Simulation summary

With RPBE//rev-vdW-DF2, we obtain for an adlayer of atomic Cl on Al/Co-terminated CoAl(110) (0.91 nm² cell) (remark: not checked against measurements; the surface itself rearranges) an average formation energy per adsorbate with respect to Cl₂ gas, 11.0 adsorbates/nm² of -1.23 eV.
Calculations on B19 MoPt with RPBE (remark: not checked against measurements) yield an areal ballistic conductance for transport normal to the (111) plane of 0.872 ×10¹⁵ S/m² and a mean ballistic G/A, averaged over all planes of 0.788 ×10¹⁵ S/m².
Calculations on Si-Si scission by HF(aq) (Si model cluster: Si(SiH₃)₂F-SiH₃) (with 3 extra explicit water molecules and 1 M etchant, via an associative route) with ωB97M-V/C-PCM//B3LYP-D4 (remark: this method missed its lab check; in ωB97M-V/SMD it lies below a neighboring minimum, so is no barrier from that side) yield a Gibbs free energy difference ΔG at 25 °C of transition state 1 (Si-F formation accompanied by H transfer) with respect to the sum of the isolated reactants of 47.0 kJ mol⁻¹.
Calculations on the band of the bend of CH bonded to two C and Hf (the 4th highest in wavenumber of 5 such; 2 modes per cell) at the reacting site before the step O-Hf(C5H5)(NMe2)2* → O-HfH(C5H5)(NMe2)* + MeN=CH2 (earlier: HfCp(NMe2)3 binds at O-H and loses NMe2 as HNMe2) on α-cristobalite SiO₂(101) with a single-silanol density of 4.9 nm⁻² (cell covering 1.6 square nanometres) with r²SCAN+rVV10 (remark: not checked against measurements) yield an infrared band strength per cell for out-of-plane polarisation of 3.6 km/mol.
Calculations on an In atom (bonded to 5 O at 2.07 to 2.21 Å) in amorphous InGaZnO4 of low density (5.53 g/cm³) (defect-free, quenched sample 7) with LAK on r²SCAN geometries (remark: such values missed their lab check, which had only other elements; a learned potential made the glass) yield a QCC C_Q for In-115 of 405 MHz.
Calculations on gaseous [ScMe3]2 with PBE0-D3(BJ) yield a shortest center-to-ligand Sc-C distance of 2.180 Å, a r_max(Sc–C), central atom to ligand of 2.353 Å, an IAO charge on the central Sc of 1.38 e, a central-atom Sc charge from Bader charge analysis of 1.91 e and a distance between the two central atoms of 3.077 Å.
With ωB97M-V/SMD//B3LYP-D4, we obtain for the aqueous cleavage of the Y-O bond of Y(OH)F(H2O)-OY(OH)2(H2O) (a cluster model of Y2O3) by acid hydrolysis with H3O⁺ (3 further explicit waters, etchant at 1 mol/L, hydrolysis) (remark: this method missed its lab check; includes the metal's uptake of water; the metal may hold too few waters; forms with a further bridge, which can be much lower, were left out) an electronic energy of the entrance-channel complex relative to the separated-reactant asymptote of -197.9 kJ mol⁻¹, an electronic energy change from isolated reactants to the transition state for yttrium–oxygen bond cleavage of -166.9 kJ mol⁻¹ and an electronic energy ΔE of the product complex referenced to the free reactants of -171.4 kJ mol⁻¹.
Calculations on the gas-phase reaction SiFI3 → SiFI2 + I with RPBE//PBE0-D3(BJ) yield an enthalpy change for the reaction at 298 K of 241.3 kJ mol⁻¹.